Relaxed structures from a DFT study of these cases:
- a Si dangling bond (backed by two Si and one O) with B in place of the Si near the interface of HfO2/SiO2 on Si(001)
- a Si dangling bond (backed by two Si and one O) near the interface of HfO2/SiO2 on Si(001)

They can include metastable forms and reference structures, such as a clean host or a free molecule. Learned potentials proposed many of the starting structures, and made any amorphous part.

A periodic cell (BH3Hf33O130Si121, charge +2), relaxed in r2SCAN:
288
Lattice="10.8885 0 0 0 10.8885 0 1.0762 -0.3654 37.9438" pbc="T T T"
O 2.856 2.712 0.186
O 8.285 8.138 0.245
O 3.095 8.315 0.18
Si 9.44 9.279 0.23
Si 4.03 3.843 0.255
Si 1.609 1.682 0.371
Si 2.021 7.064 0.377
Si 7.513 1.803 0.519
Si 7.144 7.001 0.451
Si 9.189 3.59 0.569
B 3.851 9.156 0.89
Si 0.23 8.16 1.54
Si 5.678 2.772 1.645
Si 2.901 10.863 1.56
Si 8.465 0.028 1.708
Si 3.026 5.446 1.724
Si 5.547 8.26 1.693
Si 0.104 2.736 1.826
Si 8.284 5.397 1.766
Si 4.274 1.353 2.938
Si 1.55 4.137 3.042
Si 9.771 6.789 2.964
Si 1.529 9.538 2.982
Si 7.002 9.571 3.006
Si 6.925 4.104 3.134
Si 4.343 6.803 3.108
Si 9.773 1.295 3.175
Si 8.383 8.164 4.345
Si 5.626 0.027 4.381
Si 2.926 2.717 4.356
Si 8.343 2.708 4.439
Si 0.199 5.477 4.423
Si 2.897 8.178 4.387
Si 5.64 5.457 4.527
Si 0.247 10.837 4.489
Si 4.277 9.539 5.745
Si 1.599 1.367 5.774
Si 6.976 1.36 5.77
Si 4.242 4.069 5.779
Si 9.726 4.089 5.764
Si 1.553 6.829 5.766
Si 7.048 6.832 5.785
Si 9.722 9.488 5.77
Si 8.356 -0.01 7.113
Si 0.207 2.724 7.135
Si 5.629 2.725 7.139
Si 2.901 5.458 7.131
Si 5.653 8.185 7.136
Si 2.943 0.011 7.16
Si 8.382 5.447 7.163
Si 11.079 8.151 7.157
Si 4.304 1.374 8.516
Si 9.708 1.355 8.468
Si 1.554 4.108 8.489
Si 6.99 4.079 8.491
Si 4.286 6.801 8.48
Si 9.732 6.804 8.53
Si 1.558 9.521 8.486
Si 7.018 9.539 8.497
Si 11.048 -0.028 9.837
Si 2.946 2.777 9.849
Si 5.685 0.02 9.876
Si 8.338 2.701 9.862
Si 5.639 5.442 9.872
Si 11.089 5.44 9.891
Si 2.941 8.174 9.859
Si 8.357 8.171 9.889
Si 1.555 1.37 11.076
Si 9.675 4.082 11.196
Si 1.577 6.818 11.216
Si 6.979 6.811 11.229
Si 4.346 9.526 11.194
Si 7.016 1.353 11.291
Si 4.31 4.099 11.277
Si 9.695 9.532 11.269
Si 2.959 0.079 12.425
Si 11.055 2.65 12.452
Si 2.955 5.513 12.617
Si 8.331 5.453 12.602
Si 11.1 8.167 12.594
Si 8.319 -0.046 12.712
Si 5.67 2.725 12.678
Si 5.672 8.18 12.652
Si 1.519 4.045 13.716
Si 1.661 9.595 13.755
Si 4.273 1.307 13.947
Si 9.778 1.315 13.931
Si 9.728 6.81 13.944
Si 7.003 4.113 14.046
Si 4.237 6.921 14.054
Si 6.992 9.48 14.17
Si 2.612 2.526 15.092
Si 10.939 5.182 15.105
Si 0.549 0.175 15.194
Si 8.723 2.953 15.223
Si 5.832 5.764 15.344
Si 3.266 8.773 15.257
Si 5.092 10.407 15.273
Si 8.241 7.843 15.491
O 1.554 1.391 15.599
O 9.843 4.074 15.668
O 7.055 6.761 15.75
H 0.85 5.811 16.176
O 3.037 3.351 16.411
O 8.176 2.167 16.532
O 11.194 10.232 16.574
H 5.38 -0.046 16.667
O 5.078 5.435 16.735
O 2.475 8.644 16.702
O 8.909 8.102 16.959
Si 1.275 9.356 17.575
O 6.471 3.578 17.824
Si 7.839 2.729 18.028
Si 2.575 3.389 17.976
O 10.017 5.911 17.965
O 1.052 3.986 18.07
Si 5.305 4.657 18.139
Si 9.775 7.496 18.218
O 11.216 8.234 18.235
O 2.668 1.892 18.543
O 9.213 3.48 18.49
O 3.819 4.21 18.64
Si 10.487 4.504 18.661
O 1.962 10.269 18.703
O 7.388 1.538 18.985
O 5.954 5.575 19.292
Si 2.068 0.776 19.541
O 8.985 7.738 19.628
O 0.568 1.301 19.887
O 6.66 10.085 19.976
O 10.716 4.774 20.218
Si 7.521 0.559 20.261
O 9.126 0.294 20.389
Si 6.391 5.206 20.818
O 2.943 0.602 20.872
Si 10.378 1.057 21.047
O 7.834 4.542 21.065
Si 9.193 8.011 21.227
Hf 5.993 8.826 21.328
O 5.285 4.173 21.434
O 6.391 6.685 21.501
O 10.377 8.971 21.544
O 7.089 1.216 21.657
O 3.254 5.773 21.656
Hf 9.712 4.485 21.843
O 10.024 2.442 21.884
O 4.141 8.248 21.86
O 9.318 6.602 22.076
O 1.545 7.71 22.139
O 7.862 8.601 22.055
O 2.855 3.157 22.163
Si 3.889 4.383 22.193
O 11.016 0.295 22.327
Si 3.01 7.202 22.36
O 5.374 10.308 22.577
Hf 3.155 1.053 22.797
O 11.294 4.836 23.138
Hf 0.687 9.249 23.109
Hf 7.581 6.667 23.337
O 2.574 9.973 23.277
Hf 6.577 0.868 23.546
O 4.907 1.987 23.585
O 1.584 1.829 23.722
O 3.838 4.621 23.848
O 6.469 5.036 23.811
O 8.86 4.886 23.94
Hf 10.43 1.556 23.954
O 8.406 2.007 24.002
O 3.345 7.229 24.036
O 5.875 7.645 24.024
Hf 4.428 9.216 24.125
Hf 1.843 3.845 24.168
O 11.461 7.846 24.648
Hf 10.431 6.052 24.73
O 10.634 10.619 24.725
O 8.734 7.476 24.784
O 6.214 10.166 24.89
O 3.71 0.359 25.041
Hf 7.501 3.629 25.006
Hf 5.036 5.948 24.976
O 10.997 3.095 25.249
O 6.581 1.692 25.548
O 1.379 5.499 25.462
Hf 4.541 2.228 25.718
O 2.712 3.03 25.893
O 5.586 4.036 25.923
Hf 2.152 7.337 26.001
O 3.711 8.793 26.024
O 6.699 6.294 26.312
O 3.758 6.046 26.504
O 8.601 9.79 26.516
O 9.789 6.012 26.604
Hf 6.818 -0.227 26.753
O 1.449 0.799 26.843
Hf 8.297 7.608 26.776
Hf 10.519 10.443 26.777
O 7.993 3.777 26.899
O 1.273 9.139 26.857
Hf 3.014 10.498 26.889
O 9.92 1.476 27.021
Hf 0.934 2.739 27.146
O 4.681 0.913 27.345
O 6.498 8.827 27.544
Hf 6.504 4.937 27.88
O 9.97 7.96 28.017
O 1.933 6.919 28.063
O 7.262 1.15 28.186
O 10.384 3.932 28.201
O 2.236 3.811 28.317
Hf 8.871 2.513 28.363
O 4.899 3.686 28.443
Hf 3.372 5.493 28.484
O 8.02 6.188 28.543
Hf 9.952 5.874 28.739
O 5.22 6.406 28.841
O 2.762 9.738 28.848
O 10.615 10.353 28.864
Hf 0.83 8.532 28.962
Hf 5.593 1.9 29.187
O 0.919 1.888 29.346
O 7.291 3.486 29.395
Hf 5.774 8.342 29.37
O 5.402 10.494 29.637
O 3.728 1.526 29.898
O 11.06 6.96 30.116
Hf 2.352 2.988 30.193
O 9.267 1.896 30.267
O 2.9 5.137 30.38
O 7.389 8.225 30.356
Hf 3.599 10.38 30.491
Hf 10.893 0.51 30.569
O 9.534 4.677 30.75
O 4.402 8.484 30.869
O 0.925 9.383 30.875
O 5.854 2.507 31.234
Hf 7.926 3.256 31.374
O 1.941 0.885 31.597
O 1.059 3.709 31.659
Si 7.712 8.431 31.923
Si 10.579 4.522 31.96
O 3.506 3.405 32.068
O 7.069 4.939 32.065
Hf 11.162 7.883 32.109
O 2.395 7.233 32.249
O 9.171 7.874 32.213
O 9.883 0.107 32.272
O 7.453 9.978 32.298
Hf 2.515 5.207 32.445
Si 4.831 2.616 32.499
O 7.815 1.736 32.645
O 11.235 5.833 32.629
O 6.501 7.611 32.74
O 3.217 9.862 32.673
Si 8.408 0.266 32.903
O 4.255 1.147 32.91
O 4.724 5.965 32.94
Hf 4.069 7.981 32.907
Si 2.746 0.493 32.973
O 9.771 3.608 33.077
Si 6.373 5.958 33.068
O 5.438 3.334 33.842
O 11.216 8.718 33.928
O 1.921 0.784 34.302
O 2.453 5.247 34.429
O 8.263 0.07 34.535
O 7.191 5.853 34.487
Si 9.983 3.447 34.721
O 3.431 7.698 34.798
O 11.508 2.894 35.09
O 8.799 2.516 35.281
Si 5.108 2.8 35.349
O 9.636 4.913 35.305
O 9.274 7.466 35.262
Si 10.77 8.14 35.345
Si 1.952 1.958 35.419
O 3.482 2.546 35.355
Si 8.485 6.065 35.444
Si 2.476 6.526 35.404
Si 7.809 1.248 35.53
O 6.197 1.583 35.526
O 11.858 7.02 35.782
O 5.423 3.801 36.618
O 10.781 9.233 36.6
O 1.862 1.252 36.892
O 2.989 6.01 36.878
O 8.137 0.772 37.045
O 7.842 6.011 36.95
H 10.78 3.669 37.205

A periodic cell (BH3Hf33O130Si121), relaxed in r2SCAN:
288
Lattice="10.8885 0 0 0 10.8885 0 1.0762 -0.3654 37.9438" pbc="T T T"
O 2.863 2.702 0.137
O 8.283 8.132 0.202
O 3.1 8.318 0.163
Si 4.034 3.837 0.281
Si 9.443 9.274 0.258
Si 1.618 1.676 0.392
Si 2.026 7.071 0.409
Si 7.142 7.004 0.475
Si 7.512 1.798 0.553
Si 9.184 3.58 0.592
B 3.857 9.158 0.893
Si 0.232 8.157 1.535
Si 5.677 2.77 1.645
Si 2.907 10.856 1.555
Si 8.47 0.02 1.711
Si 3.03 5.445 1.719
Si 5.54 8.261 1.694
Si 0.115 2.732 1.827
Si 8.281 5.401 1.77
Si 4.273 1.349 2.95
Si 9.774 6.788 2.978
Si 1.536 9.533 2.991
Si 7.002 9.566 3.02
Si 1.555 4.137 3.056
Si 6.93 4.098 3.145
Si 4.351 6.794 3.121
Si 9.782 1.289 3.183
Si 8.387 8.163 4.341
Si 5.627 0.022 4.378
Si 2.929 2.716 4.351
Si 8.35 2.701 4.429
Si 0.206 5.478 4.419
Si 2.906 8.172 4.377
Si 5.647 5.455 4.526
Si 0.256 10.833 4.485
Si 1.606 1.367 5.78
Si 6.98 1.359 5.772
Si 4.245 4.066 5.783
Si 9.73 4.086 5.765
Si 1.559 6.831 5.77
Si 7.056 6.831 5.793
Si 4.279 9.534 5.752
Si 9.725 9.488 5.774
Si 8.36 -0.01 7.102
Si 0.212 2.724 7.123
Si 5.632 2.724 7.128
Si 2.905 5.458 7.12
Si 5.657 8.184 7.127
Si 11.084 8.15 7.147
Si 2.947 0.009 7.151
Si 8.39 5.445 7.154
Si 4.311 1.372 8.516
Si 9.714 1.354 8.466
Si 1.559 4.108 8.486
Si 6.994 4.078 8.489
Si 4.289 6.799 8.48
Si 9.74 6.802 8.531
Si 1.562 9.52 8.487
Si 7.024 9.54 8.495
Si 11.053 -0.028 9.822
Si 8.344 2.701 9.843
Si 2.952 2.777 9.832
Si 2.945 8.172 9.846
Si 5.691 0.019 9.862
Si 5.644 5.44 9.855
Si 11.095 5.438 9.88
Si 8.363 8.171 9.873
Si 1.559 1.373 11.069
Si 9.679 4.078 11.191
Si 1.581 6.816 11.215
Si 6.984 6.81 11.22
Si 4.348 9.529 11.191
Si 7.024 1.353 11.282
Si 4.314 4.099 11.269
Si 9.702 9.531 11.264
Si 2.963 0.079 12.401
Si 11.057 2.65 12.429
Si 2.961 5.51 12.603
Si 8.335 5.455 12.574
Si 5.675 8.177 12.629
Si 11.106 8.169 12.578
Si 8.326 -0.043 12.694
Si 5.674 2.723 12.656
Si 1.525 4.035 13.709
Si 1.665 9.602 13.75
Si 4.276 1.306 13.931
Si 9.783 1.32 13.928
Si 9.729 6.81 13.933
Si 7.009 4.115 14.031
Si 4.249 6.914 14.048
Si 6.997 9.477 14.155
Si 2.62 2.514 15.067
Si 10.936 5.178 15.073
Si 0.555 0.181 15.169
Si 8.726 2.963 15.189
Si 3.275 8.769 15.226
Si 5.091 10.396 15.244
Si 5.845 5.762 15.313
Si 8.238 7.842 15.462
O 1.565 1.387 15.616
O 9.842 4.079 15.682
O 7.057 6.76 15.77
H 0.84 5.805 16.154
O 3.052 3.334 16.403
O 8.177 2.185 16.519
H 5.367 -0.057 16.644
O 11.195 10.245 16.571
O 5.102 5.412 16.722
O 2.486 8.649 16.694
O 8.908 8.1 16.95
Si 1.281 9.361 17.542
O 6.475 3.56 17.887
Si 7.857 2.724 18.011
Si 2.588 3.385 17.953
O 10.025 5.916 17.984
O 1.064 3.981 18.077
Si 5.308 4.654 18.124
Si 9.782 7.507 18.193
O 11.221 8.245 18.232
O 9.222 3.475 18.506
O 2.678 1.899 18.559
O 3.823 4.212 18.638
Si 10.498 4.501 18.644
O 1.961 10.262 18.702
O 7.439 1.514 18.972
O 5.942 5.581 19.294
Si 2.068 0.768 19.523
O 9.001 7.747 19.625
O 0.568 1.294 19.888
O 6.667 10.083 19.983
O 10.724 4.759 20.215
Si 7.532 0.557 20.256
O 9.13 0.272 20.436
Si 6.386 5.199 20.806
O 2.934 0.597 20.872
Si 10.391 1.049 21.052
O 7.831 4.544 21.079
Si 9.198 8.004 21.219
Hf 5.999 8.813 21.313
O 5.285 4.166 21.439
O 6.382 6.673 21.508
O 7.079 1.224 21.648
O 10.369 8.967 21.579
O 3.256 5.771 21.663
Hf 9.72 4.48 21.824
O 10.033 2.433 21.897
O 4.146 8.245 21.881
O 9.324 6.595 22.076
O 7.859 8.584 22.05
O 2.85 3.157 22.168
Si 3.89 4.378 22.193
O 1.549 7.708 22.15
O 11.045 0.295 22.334
Si 3.013 7.198 22.369
O 5.392 10.293 22.574
Hf 3.148 1.049 22.785
O 11.293 4.829 23.143
Hf 0.692 9.248 23.12
Hf 7.584 6.651 23.329
O 2.584 9.969 23.285
Hf 6.578 0.865 23.534
O 4.903 1.974 23.579
O 1.591 1.827 23.734
O 6.47 5.024 23.817
O 3.841 4.613 23.851
O 8.861 4.881 23.948
Hf 10.436 1.555 23.955
O 8.409 1.998 24.004
O 3.347 7.221 24.045
O 5.88 7.632 24.035
Hf 4.438 9.208 24.122
Hf 1.845 3.843 24.172
Hf 10.431 6.048 24.73
O 11.463 7.843 24.657
O 10.635 10.617 24.73
O 8.732 7.469 24.783
O 6.22 10.163 24.889
Hf 7.505 3.623 25.008
Hf 5.04 5.94 24.982
O 3.716 0.353 25.051
O 11 3.089 25.256
O 6.581 1.688 25.542
O 1.381 5.496 25.465
Hf 4.542 2.217 25.715
O 2.717 3.027 25.899
O 5.589 4.028 25.928
Hf 2.157 7.332 26.008
O 3.716 8.788 26.026
O 6.701 6.289 26.319
O 3.761 6.039 26.508
O 8.605 9.786 26.517
O 9.792 6.012 26.605
Hf 6.821 -0.226 26.751
O 1.455 0.793 26.844
Hf 8.301 7.602 26.777
Hf 10.523 10.438 26.784
O 7.997 3.774 26.901
O 1.28 9.136 26.863
Hf 3.02 10.492 26.896
O 9.925 1.47 27.029
Hf 0.941 2.733 27.156
O 4.689 0.91 27.346
O 6.496 8.832 27.546
Hf 6.511 4.933 27.887
O 9.974 7.961 28.018
O 1.945 6.921 28.069
O 7.266 1.152 28.184
O 10.389 3.932 28.2
O 2.24 3.811 28.32
Hf 8.877 2.512 28.372
O 4.906 3.689 28.453
Hf 3.38 5.49 28.496
O 8.024 6.188 28.544
Hf 9.956 5.872 28.748
O 5.227 6.407 28.844
O 2.768 9.742 28.858
O 10.62 10.351 28.868
Hf 0.833 8.529 28.973
Hf 5.599 1.9 29.198
O 0.924 1.887 29.343
O 7.3 3.486 29.399
Hf 5.773 8.346 29.376
O 5.413 10.506 29.648
O 3.729 1.53 29.89
O 11.069 6.953 30.112
Hf 2.355 2.989 30.202
O 9.277 1.896 30.267
O 2.907 5.13 30.384
O 7.389 8.224 30.357
Hf 3.608 10.387 30.505
Hf 10.899 0.507 30.578
O 9.541 4.68 30.744
O 4.405 8.489 30.867
O 0.918 9.379 30.881
O 5.852 2.518 31.234
Hf 7.93 3.26 31.388
O 1.943 0.882 31.593
O 1.058 3.705 31.661
Si 7.715 8.423 31.926
Si 10.579 4.52 31.964
O 3.505 3.399 32.072
O 7.068 4.943 32.061
Hf 11.168 7.884 32.136
O 2.399 7.227 32.246
O 9.175 7.862 32.197
O 9.882 0.108 32.271
O 7.462 9.97 32.298
Si 4.834 2.614 32.51
Hf 2.518 5.203 32.468
O 7.811 1.724 32.624
O 11.239 5.831 32.629
O 6.503 7.607 32.74
O 3.21 9.857 32.669
Si 8.408 0.262 32.914
O 4.259 1.132 32.878
O 4.727 5.963 32.939
Hf 4.067 7.976 32.925
Si 2.745 0.491 32.978
O 9.761 3.608 33.068
Si 6.377 5.954 33.08
O 5.441 3.325 33.847
O 11.201 8.725 33.932
O 1.92 0.783 34.299
O 2.464 5.255 34.434
O 8.259 0.073 34.536
O 7.194 5.849 34.488
Si 9.981 3.444 34.729
O 3.425 7.697 34.79
O 11.509 2.889 35.066
O 9.269 7.465 35.239
O 3.48 2.544 35.321
O 8.786 2.513 35.253
O 9.635 4.916 35.29
Si 1.953 1.952 35.434
Si 5.109 2.799 35.372
Si 2.476 6.526 35.431
Si 10.759 8.147 35.365
O 6.194 1.571 35.514
Si 8.483 6.066 35.466
Si 7.808 1.245 35.553
O 11.847 7.01 35.749
O 5.429 3.799 36.621
O 10.786 9.23 36.606
O 1.868 1.247 36.89
O 2.986 6.022 36.889
O 7.84 6.01 36.956
O 8.15 0.778 37.051
H 10.747 3.628 37.204

A periodic cell (BH3Hf33O130Si121), relaxed in HSE06:
288
Lattice="10.8885 0 0 0 10.8885 0 1.0762 -0.3654 37.9438" pbc="T T T"
O 2.867 2.683 0.17
O 8.286 8.122 0.237
O 3.098 8.319 0.192
Si 4.032 3.821 0.303
Si 9.443 9.262 0.279
Si 1.623 1.658 0.412
Si 2.029 7.07 0.424
Si 7.141 7 0.495
Si 7.507 1.788 0.58
Si 9.174 3.565 0.628
B 3.857 9.152 0.918
Si 0.232 8.147 1.553
Si 2.905 10.846 1.581
Si 8.467 0.006 1.727
Si 5.672 2.759 1.669
Si 3.025 5.434 1.729
Si 5.538 8.25 1.715
Si 0.114 2.715 1.842
Si 8.274 5.393 1.79
Si 4.271 1.338 2.969
Si 9.772 6.778 2.99
Si 1.531 9.524 3.008
Si 7 9.555 3.035
Si 1.551 4.126 3.064
Si 4.347 6.78 3.133
Si 9.78 1.275 3.195
Si 6.924 4.09 3.161
Si 5.625 0.011 4.389
Si 2.924 2.707 4.361
Si 8.348 2.69 4.434
Si 0.202 5.466 4.426
Si 2.903 8.16 4.384
Si 8.384 8.151 4.35
Si 5.641 5.444 4.539
Si 0.252 10.821 4.497
Si 6.977 1.349 5.777
Si 1.602 1.357 5.785
Si 4.24 4.055 5.79
Si 9.727 4.075 5.768
Si 1.555 6.821 5.773
Si 7.053 6.821 5.798
Si 4.276 9.522 5.756
Si 9.72 9.477 5.781
Si 8.357 -0.019 7.103
Si 0.208 2.714 7.123
Si 5.629 2.713 7.129
Si 2.901 5.45 7.121
Si 11.081 8.139 7.148
Si 5.655 8.174 7.128
Si 2.945 -0.001 7.151
Si 8.387 5.434 7.154
Si 9.711 1.345 8.463
Si 4.308 1.362 8.513
Si 1.555 4.099 8.482
Si 6.991 4.068 8.485
Si 4.286 6.791 8.476
Si 9.737 6.791 8.527
Si 1.56 9.51 8.482
Si 7.021 9.532 8.492
Si 11.05 -0.037 9.813
Si 8.341 2.693 9.836
Si 2.949 2.769 9.823
Si 5.641 5.431 9.845
Si 2.944 8.165 9.839
Si 5.689 0.01 9.855
Si 11.093 5.429 9.873
Si 8.361 8.163 9.864
Si 1.555 1.364 11.056
Si 9.677 4.071 11.179
Si 1.58 6.809 11.202
Si 6.98 6.803 11.205
Si 4.347 9.521 11.181
Si 9.7 9.524 11.25
Si 7.021 1.346 11.272
Si 4.311 4.092 11.257
Si 2.963 0.074 12.383
Si 11.055 2.641 12.412
Si 5.671 2.718 12.639
Si 2.963 5.506 12.588
Si 8.333 5.451 12.554
Si 5.675 8.169 12.614
Si 11.105 8.163 12.56
Si 8.325 -0.052 12.678
Si 1.524 4.031 13.684
Si 1.665 9.596 13.727
Si 4.273 1.302 13.912
Si 9.779 1.313 13.908
Si 9.725 6.807 13.91
Si 7.007 4.113 14.006
Si 4.251 6.909 14.034
Si 6.999 9.467 14.133
Si 2.618 2.512 15.044
Si 10.929 5.17 15.041
Si 0.556 0.178 15.141
Si 8.719 2.959 15.163
Si 3.278 8.768 15.2
Si 5.093 10.389 15.212
Si 5.852 5.759 15.295
Si 8.24 7.838 15.445
O 1.561 1.387 15.577
O 9.833 4.076 15.64
O 7.061 6.758 15.744
H 0.824 5.791 16.13
O 3.036 3.329 16.384
O 8.169 2.192 16.497
O 11.206 10.25 16.545
H 5.369 -0.072 16.613
O 5.122 5.401 16.706
O 2.498 8.661 16.671
O 8.91 8.095 16.932
Si 1.291 9.37 17.517
Si 2.58 3.39 17.933
O 6.47 3.545 17.887
Si 7.86 2.724 17.991
O 10.038 5.929 17.98
O 1.064 3.996 18.066
Si 5.311 4.646 18.11
Si 9.792 7.518 18.177
O 11.229 8.256 18.201
O 2.658 1.909 18.547
O 9.219 3.492 18.471
O 3.822 4.21 18.608
Si 10.497 4.509 18.631
O 1.965 10.271 18.68
O 7.468 1.512 18.958
O 5.938 5.567 19.287
Si 2.06 0.773 19.507
O 9.025 7.766 19.614
O 11.446 1.277 19.881
O 6.663 10.093 19.972
Si 7.531 0.562 20.247
O 10.706 4.745 20.203
O 9.123 0.271 20.449
Si 6.376 5.2 20.803
O 2.926 0.614 20.855
Si 10.388 1.046 21.052
O 7.816 4.55 21.09
Si 9.199 8.003 21.212
Hf 5.995 8.814 21.294
O 5.271 4.179 21.441
O 6.368 6.675 21.497
O 7.067 1.229 21.633
O 10.357 8.962 21.611
O 3.247 5.786 21.674
Hf 9.711 4.482 21.82
O 10.033 2.431 21.893
O 4.151 8.254 21.884
O 7.851 8.571 22.028
O 9.314 6.591 22.06
O 2.845 3.177 22.175
Si 3.882 4.395 22.2
O 1.557 7.729 22.154
O 11.043 0.299 22.334
Si 3.016 7.215 22.376
O 5.417 10.279 22.575
Hf 3.131 1.063 22.768
O 11.273 4.826 23.148
Hf 0.697 9.259 23.128
Hf 7.576 6.655 23.319
O 2.594 9.987 23.279
Hf 6.576 0.872 23.521
O 4.886 1.958 23.569
O 1.583 1.844 23.722
O 6.467 5.033 23.829
Hf 10.436 1.569 23.949
O 3.838 4.626 23.854
O 8.852 4.89 23.944
O 8.405 2.009 24.002
O 3.349 7.237 24.047
O 5.88 7.631 24.043
Hf 4.443 9.219 24.125
Hf 1.839 3.855 24.178
Hf 10.423 6.058 24.727
O 11.46 7.854 24.662
O 10.64 10.639 24.735
O 8.724 7.462 24.778
O 6.219 10.18 24.892
Hf 7.498 3.633 25.016
Hf 5.04 5.944 24.994
O 3.711 0.355 25.067
O 11.004 3.088 25.261
O 6.572 1.703 25.523
O 1.373 5.51 25.455
Hf 4.534 2.214 25.703
O 2.711 3.033 25.895
O 5.583 4.033 25.935
Hf 2.155 7.34 26.013
O 3.707 8.799 26.025
O 6.697 6.296 26.332
O 3.753 6.051 26.514
O 8.612 9.792 26.519
O 9.787 6.024 26.605
Hf 6.83 -0.217 26.75
Hf 8.304 7.604 26.778
Hf 10.531 10.454 26.789
O 1.459 0.799 26.861
O 7.985 3.779 26.911
O 1.282 9.146 26.873
Hf 3.021 10.496 26.909
O 9.932 1.482 27.047
Hf 0.94 2.737 27.165
O 4.69 0.929 27.346
O 6.508 8.851 27.557
Hf 6.512 4.945 27.899
O 9.977 7.957 28.022
O 1.941 6.925 28.07
O 7.261 1.168 28.178
O 10.386 3.941 28.205
O 2.242 3.813 28.327
Hf 8.874 2.524 28.381
O 4.91 3.712 28.477
Hf 3.38 5.495 28.502
O 8.028 6.198 28.547
Hf 9.96 5.885 28.747
O 5.221 6.427 28.848
O 2.772 9.744 28.872
O 10.624 10.352 28.869
Hf 0.833 8.535 28.978
Hf 5.598 1.909 29.203
O 0.923 1.897 29.363
O 7.301 3.49 29.412
Hf 5.779 8.363 29.386
O 5.409 10.516 29.645
O 3.733 1.539 29.9
O 11.066 6.961 30.115
Hf 2.357 2.999 30.212
O 9.267 1.89 30.268
O 2.897 5.131 30.386
O 7.389 8.245 30.373
Hf 3.613 10.399 30.516
Hf 10.894 0.509 30.582
O 9.552 4.662 30.777
O 4.423 8.513 30.885
O 0.905 9.382 30.885
O 5.86 2.512 31.25
Hf 7.934 3.262 31.401
O 1.946 0.878 31.601
O 1.075 3.708 31.683
Si 7.726 8.434 31.939
Si 10.594 4.514 31.991
O 3.522 3.415 32.07
O 7.076 4.94 32.089
Hf 11.173 7.885 32.145
O 9.184 7.872 32.198
O 9.889 0.119 32.28
O 2.415 7.236 32.255
O 7.476 9.977 32.322
Si 4.837 2.617 32.519
Hf 2.531 5.213 32.476
O 7.829 1.731 32.639
O 11.257 5.834 32.629
O 3.217 9.866 32.678
O 6.522 7.612 32.753
Si 8.422 0.27 32.93
O 4.251 1.14 32.881
Hf 4.079 7.985 32.938
Si 2.744 0.495 32.987
O 4.746 5.981 32.954
O 9.795 3.61 33.108
Si 6.394 5.964 33.098
O 5.433 3.316 33.865
O 11.197 8.717 33.947
O 1.922 0.79 34.307
O 2.48 5.274 34.44
O 7.207 5.86 34.506
O 8.272 0.079 34.551
Si 9.999 3.442 34.765
O 3.442 7.709 34.803
O 11.524 2.886 35.112
O 3.49 2.525 35.346
O 8.809 2.504 35.278
O 9.634 4.907 35.326
O 9.284 7.454 35.263
Si 5.114 2.785 35.389
Si 2.495 6.54 35.441
Si 10.769 8.143 35.383
O 6.21 1.569 35.521
Si 1.963 1.939 35.459
Si 8.49 6.064 35.49
Si 7.822 1.245 35.571
O 11.868 7.021 35.762
O 5.429 3.775 36.645
O 10.787 9.217 36.63
O 1.886 1.222 36.907
O 2.999 6.037 36.899
O 7.84 6.017 36.974
O 8.148 0.784 37.073
H 10.726 3.61 37.236
